Simulation summary

According to r²SCAN+rVV10//rev-vdW-DF2, the reaction MoO2(acac)2(g) + Al(CH3)3(g) → Mo(s) + Al(acac)(CH3)2(g) + 1/2 CH3C(O)CHCCH2(g) + 7/2 HCHO(g) (acac: acetylacetonate) (remark: this method missed its lab check, putting depositions too far uphill) has an electronic reaction energy ΔE_r of 4.61 eV, a Gibbs reaction energy at 200 °C, all gases at 1 bar each of 2.09 eV, a Gibbs reaction energy at 300 °C, all gases at 1 bar each of 1.62 eV and a Gibbs reaction energy at 400 °C, all gases at 1 bar each of 1.16 eV.

At the DFT-PBEsol level, the band of the antisymmetric Hf-O stretch of O bonded to three Hf and Mo (mixed with the Hf-O stretch of O bonded to Hf and Mo; Mo-O stretch of O bonded to three Hf and Mo; one mode per cell) at the reacting site after the step O-H* + MoO2Cl2 → O-MoO2Cl* + HCl on OH-covered monoclinic HfO2(-111) (2.3 terminal OH nm⁻², 2.3 bridging OH nm⁻²) (computational cell 1.3 nm² in area) (remark: such values missed their lab check in r2SCAN+rVV10; the product may have lower forms; less sure, as it couples to atoms that were held) shows a harmonic vibrational frequency of 526 cm⁻¹.

According to harmonic transition-state theory on RPBE//rev-vdW-DF2, *N2H4 → *NH2NH + *H on CH2CHCHCH2*-precovered Ru(0001), 2.0 CH2CHCHCH2* nm⁻² (slab area 1.02 × 10⁻¹⁴ cm² per cell) has a lg(k_fwd/s⁻¹) at 200 °C of 7.0, a lg(k_fwd/s⁻¹) at 300 °C of 8.1, a lg(k_fwd/s⁻¹) at 400 °C of 8.9 and a log10 of the reverse reaction rate per site in s⁻¹ at unit coverages and 300 °C of 2.2.

At the ωB97M-V//ωB97X-D3(BJ) level, the gas-phase dissociation CoFCl(tmeda) → CoCl(tmeda) + F (tmeda: tetramethylethylenediamine) (remark: not checked against measurements) shows a bond dissociation energy (BDE) at 0 K of 5.15 eV.

According to HSE06 on r²SCAN geometries, an O atom (bonded to 2 In and 1 Ga; 2.80 Å from the defect) at interstitial H (charge -1; as H on metal; nearest metals Ga at 1.7 Å, In at 2.3 Å, Ga at 2.9 Å, Ga at 3.2 Å and In at 3.3 Å) in amorphous In-Ga mixed oxide with a molar In-to-Ga ratio of 3:1 (remark: such values missed their lab check; a learned potential made the glass; usually not the lowest form at this charge) has a ¹⁷O quadrupole coupling C_Q (eQV_zz/h) of 5.91 MHz.

At the LDA on r²SCAN+rVV10 geometries level, a shorted capacitor of tetragonal (P4mm) PbTiO3 (001) on SrO-ended SrRuO3(001) and under Pt(001) (17 cation planes thick, ending in TiO2, cubic perovskite SrRuO3 and fcc Pt strained to fit the film, abrupt single-domain model, polarized away from the top interface) (remark: not checked against measurements; carriers spilled into the film in r2SCAN+rVV10, so barriers and fields reflect a pinned band edge, not the interface) shows an out-of-plane electric field E_z inside the film (negative if antiparallel to P) of -2.6 MV/cm.

At the r²SCAN+rVV10 on rev-vdW-DF2 geometries level, an ordered monolayer of the carboxylic acid C19H38O2 (R-COOH → RCOO* + ½ H2, R = octadecyl) on bare Re(0001) surface (4.36 molecules/nm², 2 per cell) (remark: this kind of calculation missed its lab check; such changes were mostly too negative) shows a Φ_coated − Φ_uncoated of -1.79 eV.

At the r²SCAN+rVV10 with HSE06 band edges level, Ge on Sb's site in Al2SbAs (P-4m2) (an ordered alloy, in the growth that favours it most, with chemical potentials relative to the elements of 0 eV for Ge and -0.48 eV for Sb) (remark: not converged with the cell's size; not checked against measurements) shows a defect formation energy at the valence band maximum (q = 0) of 0.68 eV.

At the LAK level, F at the position of one O atom in amorphous Al2O3 between Ru(0001) electrodes (site in the amorphous Al2O3 film with 3 Al bonds, 4.3 Å from the electrode's outermost plane at interface 1, 10.5×10¹³ cm⁻²) (remark: one site in one model; not checked against measurements) shows a defect formation energy at the electrode Fermi level, referenced to F2 and O2 molecules of -0.27 eV.

According to HSE06 on r²SCAN geometries, a Ga atom (with a share of the trapped electrons; neighbours O at 1.85, 1.89 and 2.01 Å; nearest metal Ga at 2.41 Å; 2.44 Å from the defect) at interstitial H (charge -1; as a hydroxyl; nearest metals Ga at 2.4 Å, Ga at 2.5 Å, Ga at 2.6 Å, Ga at 3.1 Å and Ga at 3.2 Å) in amorphous Ga-Zn mixed oxide with a molar Ga-to-Zn ratio of 5:1 (remark: such values missed their lab check; a learned potential made the glass; metals trap two of the electrons; includes a lasting rearrangement of the glass) has a ⁷¹Ga quadrupolar coupling constant C_Q of -33.6 MHz and a η_Q of 0.79.

According to r²SCAN+rVV10, WF6 adsorbed on diamond(111), with one H on each top C atom (coverage 1.14 per nm², intact) (remark: the gap nearly closes, so it's sensitive to the cell and method) has a shortest nonbonded W···H distance between adsorbate W and surface H of 3.56 Å and a largest Δr(W–F) upon adsorption of 0.025 Å.

According to r²SCAN+rVV10//rev-vdW-DF2, SiH2I2(ads) → SiH2I(ads) + I(ads) on TiSi2(111) (C54 phase, Si termination, F precoverage 15.4 nm⁻²) (slab area 1.36 × 10⁻¹⁴ cm² per cell) (remark: the same calculation in rev-vdW-DF2 missed its lab check on clean surfaces' barriers; the layer has a lower arrangement that the search missed; the surface itself rearranges; counts from the reactant's rearranged layer; the top may be too high, as its layer is in a higher form than the reactant's; may include a further rebuilding of the surface; it binds differently on the clean surface) has a transition-state energy relative to that on the clean surface, both referenced to the gas phase of 2.31 eV.

According to r²SCAN+rVV10, the band of the Si-O stretch of O bonded to Hf and Si (mixed with the antisymmetric Hf-O stretch of O bonded to Hf and Si; the lower in wavenumber of 2 such; one mode per cell) at the reacting site before the step (O)2HfCl2* + H2O → (O)2HfCl(OH)* + HCl (earlier: HfCl4 binds at O-H and loses Cl as HCl, then the grafted group loses Cl as HCl to another O-H) on amorphous SiO2 with 4.1 OH/nm² (computational cell 1.5 nm² in area) (remark: not checked against measurements; one small patch, and a learned potential made the glass) has an infrared intensity I_⊥ (per cell, field perpendicular to the surface plane) of 17 km/mol.

At the DFT (r2SCAN) level, W on Ti's site in TiSi (Pnma) (rich limits set by the pure elements or spontaneous vacancies, ignoring other compounds) (remark: not checked against measurements) shows a heat of solution of bulk tungsten at the Ti-rich limit of 1.54 eV and a heat of solution of bulk tungsten at the Si-rich limit of -0.07 eV.

According to transition-state theory on HSE06//r²SCAN+rVV10 with r²SCAN+rVV10's prefactor, a single Fe adatom on monolayer MoSe2 (remark: the same calculation in r2SCAN+rVV10 missed its lab check on barriers; assumes that the spin changes freely along the path; only a scale, as the barrier is under 3 kT) has a site-to-site jump frequency per path along the easiest direction at 250 °C of 1.9e+12 s⁻¹ and a site-to-site jump frequency per path along the easiest direction at 400 °C of 3.2e+12 s⁻¹.

According to DFT (r2SCAN), an In atom (bonded to 6 O; 3.93 Å from the defect) at an O vacancy (charge +2; the missing O was bonded to 1 In and 2 Zn; nearest metals Zn at 2.0 Å, In at 2.1 Å, Zn at 2.4 Å, Zn at 3.4 Å and Zn at 3.4 Å) in amorphous In-Zn oxide (In:Zn = 1:1) (remark: such values missed their lab check, which had only other elements; a learned potential made the glass; includes a lasting rearrangement of the glass; the sign means little, as η is near 1) has a quadrupole coupling constant C_Q of ¹¹⁵In of 114 MHz and a η_Q of 0.99.

According to hybrid DFT (HSE06), Mo on Al's site in wurtzite AlN (P63mc) (charge -1, spin 2, about C1 symmetry, nucleus: Al with 4 N at 1.86 to 1.91 Å, 3.13 Å from the atom with the most spin) (remark: the isotropic part lacks core polarization) has an aluminum-27 A-tensor principal value closest to zero of 5.04 MHz, a ²⁷Al principal hyperfine constant A_ii (middle in magnitude) of 5.62 MHz and a principal ²⁷Al hyperfine coupling of largest magnitude of 6.67 MHz.

At the binary-encounter-Bethe (BEB) theory on G0W0 levels//ωB97X-D3(BJ) level, gaseous VO(OEt)3 (name: triethoxooxovanadium) (remark: not checked against measurements) shows a σ_max (total electron-impact ionization) of 27.9 Å² and an electron energy E_max at peak ionization cross section of 82 eV.

According to ωB97X-D3(BJ), the gas-phase TS for protolytic formation of GaH2(C2H5) from GaH(C2H5)2 and H2 with release of C2H6 (singlet pathway) has a breaking Ga–C bond length of 2.20 Å, a Ga-C Mayer bond order (breaking bond) of 0.58, a breaking H–H bond length of 1.06 Å, a Mayer BO (H-H, breaking) of 0.39, an interatomic distance R(Ga-H) of the incipient bond of 1.79 Å and a Mayer bond order of the forming Ga-H bond of 0.47.

At the DFT (r2SCAN) level, an N vacancy with added OH near the interface of Al2O3 on GaN(0001) (1.5 Å from the Al2O3/Ga-face GaN(0001) interface (interface 1), on the GaN side) (remark: one site in one model; the passivant doesn't stay bonded at the defect; the same calculation in HSE06 missed its lab check) shows a (+2/0) charge transition level above the VBM of GaN of 1.48 eV.

At the HISS level, hydrogen interstitial (H_i) in amorphous In-Ti oxide with In:Ti = 5:1 (average over sites) (remark: a learned potential made the glass; not checked against measurements; in r2SCAN it would probably ionise first at some sites) shows an E_a,min of a single metal-to-metal H hop, q = -1 of 0.73 eV.

At the hybrid DFT (HSE06) level, oxygen vacancy (V_O) in the vicinity of the HfSiO4/Si(001) interface (a-HfSiO4 on the top Si(001) face, 0.8 Å into the HfSiO4 from interface 1, site coordination 2 Si) (remark: one site in one model; one charge is only metastable; a nearby site is lower; a lower state of another sort isn't counted; this method missed its lab check) shows an E(+1/0) − E_V, with E_V of Si of -0.60 eV, a distance of the (+1/0) trap level below E_C of Si of 1.73 eV, a (+1/0) charge transition level above the a-HfSiO4 VBM of 2.18 eV and a (+1/0) charge transition level below the CBM of amorphous HfSiO4 of 3.72 eV.

At the r²SCAN+rVV10 level, a 3-atom Zn cluster on bare TiC(100) (lowest flat-lying form) shows a shortest Zn-Zn bond length in the cluster of 2.42 Å, a d_min(C_surf) of 2.04 Å, a sum of the Bader charges of the cluster atoms of 0.66 e, a total Hirshfeld spin moment of the cluster of 0.0 Bohr magnetons and a cluster adhesion energy referenced to the unrelaxed gas-phase cluster in its supported shape (positive means bound) of 3.62 eV.

At the HSE06//r²SCAN+rVV10 level, an isolated Ir atom adsorbed on the basal plane of single-layer 1T-SnS2 (remark: the same calculation in r2SCAN+rVV10 missed its lab check on barriers) shows a lowest-barrier direction's hop activation energy of 2.347 eV.